Calculated properties

[WC] TiZrCa2O6 (I4/m, no. 87) (remark: doubtful): conduction-band effective mass = 0.93 m_e
[PBEsol] B2CS (R3m, no. 160), 4.5 GPa: conduction-band effective mass = 0.36 m_e
[r2SCAN] NiLuP (F-43m, no. 216): conduction-band effective mass = 0.63 m_e
[PBEsol] hexagonal Gd2O3 (P-3m1, no. 164), +2% biaxial strain in (0001), no Poisson relaxation (remark: doubtful): conduction-band effective mass = 2.95 m_e
[LDA] ZnCdTe2 (R3m, no. 160), (0001)-plane biaxial strain: +2%: conduction-band effective mass = 0.07 m_e
[PBEsol] Al5GaP3As3 (P3m1, no. 156): conduction-band effective mass = 0.33 m_e
[PBEsol] NbCuO3 (R-3c, no. 167): conduction-band effective mass = 0.51 m_e
[GFN1-xTB (tight binding)] SnSi6C7 (R3m), at 4 GPa: conduction-band effective mass = 0.75 m_e
[r2SCAN] Li5SbO (F-43m, no. 216): conduction-band effective mass = 0.19 m_e
[BLYP] Al3Ga2As5 (R3m, no. 160): conduction-band effective mass = 0.04 m_e
[PBEsol+D3] BaB2S4 (Cc), +2.4% biaxial strain in the (100) plane (remark: doubtful: the k-points may have missed a band edge, or a crossing of bands): conduction-band effective mass = 1.18 m_e
[PBEsol] MgGeO3 (Cm, no. 8), uniaxial [100] strain of +1% (remark: doubtful: the gap is so narrow that the bands may be inverted): conduction-band effective mass = 0.23 m_e